HSE06 on r²SCAN geometries run on amorphous InGaZnO4 of low density (5.53 g/cm³), O atom (bonded to 1 In, 1 Ga and 1 Zn; 3.13 Å from the defect) at an O vacancy holding two H (charge +2; as one H on metal and a hydroxyl; the missing O was bonded to 2 In, 1 Ga and 1 Zn; nearest metals Ga at 1.7 Å, Zn at 2.0 Å, In at 2.6 Å, In at 2.9 Å and Ga at 3.1 Å) (remark: such values missed their lab check; a learned potential made the glass) finished: ¹⁷O quadrupolar coupling constant C_Q = 6.15 MHz